Computed values

Formula & Case & Functional & Remark & Result \\
\hline
Ga-Zn-O in the amorphous phase (Ga:Zn at. ratio 2:1) & O atom (bonded to 2 Ga and 1 Zn at 1.84 to 1.94 Å) (the highest in coupling of 3 such), defect-free quenched configuration #5 & r2SCAN with semicore states & such values missed their lab check; a learned potential made the glass & ¹⁷O quadrupole coupling C_Q (eQV_zz/h) 5.78 MHz \\
Ga-Zn-O in the amorphous phase (Ga:Zn at. ratio 1:2) & O atom (bonded to 2 Ga and 1 Zn; 2.78 Å from the defect) at an O vacancy (charge 0; the missing O was bonded to 1 Ga and 3 Zn; nearest metals Zn at 1.7 Å, Zn at 1.8 Å, Zn at 1.9 Å, Ga at 3.0 Å and Zn at 3.2 Å) & r²SCAN & such values missed their lab check; a learned potential made the glass; includes a lasting rearrangement of the glass; the sign means little, as η is near 1 & ¹⁷O quadrupole coupling C_Q (eQV_zz/h) 5.17 MHz; quadrupole asymmetry parameter η 0.93 \\
In-Ga-O in the amorphous phase (In:Ga at. ratio 1:2) & O atom (bonded to 3 Ga; 2.48 Å from the defect) at an O vacancy holding one H (charge -1; as H on metal; the missing O was bonded to 3 Ga; nearest metals Ga at 1.9 Å, Ga at 2.2 Å, Ga at 2.5 Å, Ga at 2.5 Å and Ga at 2.9 Å) & LAK on r2SCAN geometries & such values missed their lab check; a learned potential made the glass; metals trap two of the electrons, and in HSE06 such forms are almost never as stable as charge +1; includes a lasting rearrangement of the glass & ¹⁷O quadrupole coupling C_Q (eQV_zz/h) 5.71 MHz \\
a-InGaZnO (In:Ga:Zn = 3:1:1) & O atom (of a hydroxyl; neighbours Zn at 2.09 Å (which has 4 O), In at 2.19 Å (6 O), In at 2.36 Å (6 O); H at 0.987 Å; 0.99 Å from the defect) at interstitial H (charge -1; as a hydroxyl; nearest metals Zn at 2.5 Å, Ga at 2.7 Å, In at 2.7 Å, Zn at 2.7 Å and In at 2.9 Å) & HSE06 on r2SCAN geometries & such values missed their lab check; a learned potential made the glass; it may ionize in a larger cell; metals trap two of the electrons, and in HSE06 such forms are almost never as stable as charge +1 & ¹⁷O quadrupole coupling C_Q (eQV_zz/h) -5.97 MHz; quadrupole asymmetry parameter η 0.62 \\
a-InGaZnO (In:Ga:Zn = 10:1:1) & O atom (bonded to 4 In; 3.42 Å from the defect) at interstitial H (charge -1; as a hydroxyl; nearest metals In at 2.6 Å, In at 2.6 Å, In at 2.7 Å, In at 2.8 Å and In at 3.1 Å) & r²SCAN & such values missed their lab check; a learned potential made the glass; it may ionize in a larger cell; metals trap two of the electrons, and in HSE06 such forms are almost never as stable as charge +1 & ¹⁷O quadrupole coupling C_Q (eQV_zz/h) -2.08 MHz; quadrupole asymmetry parameter η 0.61 \\
amorphous form of Ga$_2$O$_3$ & O atom (bonded to 3 Ga; 3.37 Å from the defect) at an O vacancy (charge 0; the missing O was bonded to 3 Ga; nearest metals Ga at 1.4 Å, Ga at 1.7 Å, Ga at 2.3 Å, Ga at 3.3 Å and Ga at 3.4 Å) & HSE06 on r2SCAN geometries & such values missed their lab check; a learned potential made the glass; includes a lasting rearrangement of the glass & ¹⁷O quadrupole coupling C_Q (eQV_zz/h) 5.81 MHz \\
Ga-Zn-O in the amorphous phase (Ga:Zn at. ratio 1:1) & O atom (bonded to 1 Ga and 3 Zn; 2.65 Å from the defect) at an O vacancy holding one H (charge -1; as H on metal; the missing O was bonded to 2 Ga and 1 Zn; nearest metals Ga at 1.4 Å, Ga at 2.0 Å, Zn at 2.0 Å, Ga at 3.3 Å and Ga at 3.5 Å) & r²SCAN & such values missed their lab check; a learned potential made the glass; metals trap two of the electrons; includes a lasting rearrangement of the glass & ¹⁷O quadrupole coupling C_Q (eQV_zz/h) 2.17 MHz; quadrupole asymmetry parameter η 0.32 \\
amorphous form of In$_2$O$_3$ & O atom (bonded to 4 In; 3.63 Å from the defect) at an O vacancy holding two H (charge +2; as one H on metal and a hydroxyl; the missing O was bonded to 4 In; nearest metals In at 2.1 Å, In at 2.1 Å, In at 2.4 Å, In at 2.6 Å and In at 3.5 Å) & HSE06 on r2SCAN geometries & such values missed their lab check; a learned potential made the glass & ¹⁷O quadrupole coupling C_Q (eQV_zz/h) 4.61 MHz \\
amorphous In-Ga oxide (In:Ga = 1:1) & O atom (bonded to 2 In and 2 Ga; 2.85 Å from the defect) at an O vacancy (charge +2; the missing O was bonded to 3 In and 1 Ga; nearest metals In at 2.4 Å, In at 2.4 Å, Ga at 2.5 Å, In at 2.6 Å and Ga at 3.1 Å) & r²SCAN & such values missed their lab check; a learned potential made the glass; includes a lasting rearrangement of the glass & ¹⁷O quadrupole coupling C_Q (eQV_zz/h) 1.89 MHz; quadrupole asymmetry parameter η 0.14 \\
amorphous In-Ga-Zn oxide (In:Ga:Zn = 3:2:1) & O atom (bonded to 3 In and 1 Ga; 3.51 Å from the defect) at interstitial H (charge +1; as a hydroxyl; nearest metals Zn at 2.4 Å, Ga at 2.5 Å, Zn at 2.5 Å, In at 2.9 Å and In at 3.1 Å) & LAK on r2SCAN geometries & such values missed their lab check; a learned potential made the glass; the sign means little, as η is near 1 & ¹⁷O quadrupole coupling C_Q (eQV_zz/h) -1.54 MHz \\
amorphous InGaZnO$_4$ with a low mass density of 4.75 g cm⁻³ & O atom (neighbours Zn at 1.90 Å (which has 4 O), Zn at 1.95 Å (4 O), In at 2.08 Å (5 O), Zn at 2.15 Å (3 O); 3.63 Å from the defect) at an O vacancy with one H 4.3 Å away (charge +1; as H on metal; the missing O was bonded to 2 In and 1 Ga; the metals nearest to the vacant site are Ga at 1.9 Å, In at 2.4 Å, In at 2.9 Å, Zn at 3.3 Å and Zn at 4.0 Å) & r²SCAN & such values missed their lab check; a learned potential made the glass; the sign means little, as η is near 1 & ¹⁷O quadrupole coupling C_Q (eQV_zz/h) -2.33 MHz; quadrupole asymmetry parameter η 0.98 \\
In-Ga-O in the amorphous phase (In:Ga at. ratio 2:1) & O atom (bonded to 3 In and 2 Ga at 2.06 to 2.54 Å), defect-free quenched configuration #3 & LAK on r2SCAN geometries & such values missed their lab check; a learned potential made the glass & ¹⁷O quadrupole coupling C_Q (eQV_zz/h) -2.38 MHz \\
amorphous In-Ga oxide (In:Ga = 3:1) & O atom (bonded to 4 In; 2.75 Å from the defect) at an O vacancy with one H 2.3 Å away (charge -1; as H on metal; the missing O was bonded to 3 In; the metals nearest to the vacant site are In at 1.3 Å, In at 2.0 Å, In at 2.5 Å, In at 3.7 Å and In at 3.8 Å) & r²SCAN & such values missed their lab check; a learned potential made the glass; the structure isn't a minimum in HSE06; it may ionize in a larger cell; metals trap two of the electrons, and in HSE06 such forms are almost never as stable as charge +1 & ¹⁷O quadrupole coupling C_Q (eQV_zz/h) -1.39 MHz; quadrupole asymmetry parameter η 0.58 \\
a-InGaZnO (In:Ga:Zn = 1:2:1) & O atom (bonded to 1 In, 1 Ga and 1 Zn; 3.31 Å from the defect) at an O vacancy (charge 0; the missing O was bonded to 1 In, 1 Ga and 1 Zn; nearest metals Ga at 1.6 Å, Zn at 1.8 Å, In at 2.5 Å, Zn at 3.2 Å and Ga at 3.3 Å) & HSE06 on r2SCAN geometries & such values missed their lab check; a learned potential made the glass & ¹⁷O quadrupole coupling C_Q (eQV_zz/h) 5.69 MHz \\
In-Zn-O in the amorphous phase (In:Zn at. ratio 5:1) & O atom (bonded to 4 In at 2.08 to 2.27 Å), defect-free quenched configuration #3 & r2SCAN with semicore states & such values missed their lab check; a learned potential made the glass & ¹⁷O quadrupole coupling C_Q (eQV_zz/h) -2.51 MHz \\
a-InGaZnO (In:Ga:Zn = 2:3:1) & O atom (bonded to 1 In, 2 Ga and 1 Zn; to 1 In, 1 Ga and 1 Zn without the defect; 3.33 Å from the defect) at interstitial H (charge +1; as a hydroxyl; nearest metals Ga at 2.6 Å, In at 2.7 Å, In at 2.7 Å, Zn at 3.2 Å and Ga at 3.2 Å) & LAK on r2SCAN geometries & such values missed their lab check; a learned potential made the glass; includes a lasting rearrangement of the glass & ¹⁷O quadrupole coupling C_Q (eQV_zz/h) 3.10 MHz \\
a-InGaZnO (In:Ga:Zn = 1:4:1) & O atom (bonded to 1 In and 2 Ga; 3.39 Å from the defect) at interstitial H (charge -1; as a hydroxyl; nearest metals Ga at 2.4 Å, Ga at 2.6 Å, Zn at 2.7 Å, Ga at 2.8 Å and In at 3.0 Å) & LAK on r2SCAN geometries & such values missed their lab check; a learned potential made the glass; it may ionize in a larger cell; metals trap two of the electrons, and in HSE06 such forms are almost never as stable as charge +1 & ¹⁷O quadrupole coupling C_Q (eQV_zz/h) 5.29 MHz \\
amorphous In-Ga-Zn oxide (In:Ga:Zn = 5:1:3) & O atom (bonded to 1 In, 1 Ga and 1 Zn at 1.79 to 2.20 Å), defect-free, quenched sample 5 & r2SCAN with semicore states & such values missed their lab check; a learned potential made the glass & ¹⁷O quadrupole coupling C_Q (eQV_zz/h) -5.00 MHz \\
In-Zn-O in the amorphous phase (In:Zn at. ratio 1:2) & O atom (bonded to 2 In and 2 Zn; 3.06 Å from the defect) at interstitial H (charge -1; as a hydroxyl; nearest metals Zn at 2.2 Å, Zn at 2.4 Å, Zn at 2.5 Å, Zn at 2.5 Å and Zn at 2.6 Å) & HSE06 on r2SCAN geometries & such values missed their lab check; a learned potential made the glass; it may ionize in a larger cell; metals trap two of the electrons, and in HSE06 such forms are almost never as stable as charge +1; includes a lasting rearrangement of the glass & ¹⁷O quadrupole coupling C_Q (eQV_zz/h) -2.05 MHz \\
a-InGaZnO (In:Ga:Zn = 1:3:2) & O atom (bonded to 1 In and 2 Zn at 1.88 to 2.07 Å), defect-free quenched configuration #8 & r2SCAN with semicore states & such values missed their lab check; a learned potential made the glass & ¹⁷O quadrupole coupling C_Q (eQV_zz/h) 5.42 MHz \\
a-InGaZnO (In:Ga:Zn = 3:1:2) & O atom (bonded to 1 In, 1 Ga and 1 Zn; 2.03 Å from the defect) at interstitial H (charge +1; as a hydroxyl; nearest metals Zn at 2.5 Å, In at 2.5 Å, In at 2.8 Å, In at 2.9 Å and Ga at 2.9 Å) & r²SCAN & such values missed their lab check; a learned potential made the glass & ¹⁷O quadrupole coupling C_Q (eQV_zz/h) 3.75 MHz; quadrupole asymmetry parameter η 0.51 \\
amorphous In-Ga-Zn oxide (In:Ga:Zn = 1:3:6) & O atom (bonded to 4 Zn; 2.59 Å from the defect) at an O vacancy holding one H (charge -1; as H on metal; the missing O was bonded to 1 In, 1 Ga and 2 Zn; nearest metals Zn at 1.9 Å, Zn at 2.0 Å, Ga at 2.0 Å, In at 2.2 Å and Zn at 2.8 Å) & LAK on r2SCAN geometries & such values missed their lab check; a learned potential made the glass; it may ionize in a larger cell; metals trap two of the electrons, and in HSE06 such forms are almost never as stable as charge +1; the sign means little, as η is near 1 & ¹⁷O quadrupole coupling C_Q (eQV_zz/h) 1.62 MHz \\
amorphous In-Zn oxide (In:Zn = 2:1) & O atom (bonded to 4 In at 2.07 to 2.25 Å), defect-free, quenched sample 4 & r2SCAN with semicore states & such values missed their lab check; a learned potential made the glass & ¹⁷O quadrupole coupling C_Q (eQV_zz/h) 0.50 MHz \\
amorphous In-Ga oxide (In:Ga = 1:5) & O atom (bonded to 1 In and 2 Ga; 3.93 Å from the defect) at an O vacancy (charge 0; the missing O was bonded to 1 In and 2 Ga; nearest metals Ga at 1.4 Å, In at 2.0 Å, Ga at 2.7 Å, Ga at 2.9 Å and Ga at 3.3 Å) & LAK on r2SCAN geometries & such values missed their lab check; a learned potential made the glass & ¹⁷O quadrupole coupling C_Q (eQV_zz/h) 5.52 MHz \\